Calculated properties

Task: estimate the optB88-vdW//rev-vdW-DF2 result for the reaction NiCp(NO)(g) + 2 Al(CH3)3(g) + H2(g) → NiAl(s) + AlCp(g) + CO(g) + 1/2 N2(g) + 5 CH4(g) (remark: this method missed its lab check, putting depositions too far uphill).
Answer: electronic contribution to the reaction energy -4.09 eV, reaction free energy at 200 °C with each gas at 1 bar -5.67 eV, reaction free energy at 300 °C with each gas at 1 bar -6.02 eV and reaction free energy at 400 °C with each gas at 1 bar -6.35 eV

Q: What does LAK on r2SCAN geometries give for an O atom (bonded to 1 Ga and 2 Zn; 2.95 Å from the defect) at interstitial H (charge -1; as H on metal; nearest metals Ga at 1.5 Å, Ga at 3.3 Å, Zn at 3.3 Å, Ga at 3.3 Å and Ga at 3.4 Å) in non-crystalline Ga-Zn oxide of metal composition Ga:Zn = 2:1 (remark: such values missed their lab check; a learned potential made the glass; usually not the lowest form at this charge; includes a lasting rearrangement of the glass)?
A: The ¹⁷O C_Q is 4.05 MHz.